Calculated properties

Formula & Symmetry & Method & Formation energy [eV/atom] & experiment \\
\hline
rock-salt KCl & Fm-3m & GGA-PBE & -2.0 & formation enthalpy = -436.7 kJ/mol (cubic) \\
VCl$_{2}$·2H$_{2}$O & C2/m & r2SCAN+rVV10 & -1.3 & - \\
LaPtAu & Pmma & r2SCAN+rVV10 & -1.0 & - \\
VMnP4 & Cm & r²SCAN & -0.5 & - \\
KNa2MnF6 & P-1 & r2SCAN+U & -3.0 & - \\
La$_{2}$O(CN$_{2}$)$_{2}$ & C2/c & GGA-PBE & -1.3 & - \\
double perovskite La$_{2}$ZnPtO$_{6}$ & - & GGA-PBE & -2.2 & - \\
KCu$_{4}$Sb$_{2}$Se$_{2}$ & P4/mmm & r2SCAN+rVV10 & -0.1 & - \\
YCo$_{2}$ & P6$_{3}$/mmc & GGA-PBE & -0.2 & - \\
Li$_{2}$MnSeS & I2$_{1}$2$_{1}$2$_{1}$ & r²SCAN & -1.3 & - \\
CaTaF$_{7}$ & Pmmn & HSE06 & -3.7 & - \\
Ta$_{3}$Mn$_{3}$B$_{2}$C & P-62m & GGA-PBE & -0.5 & - \\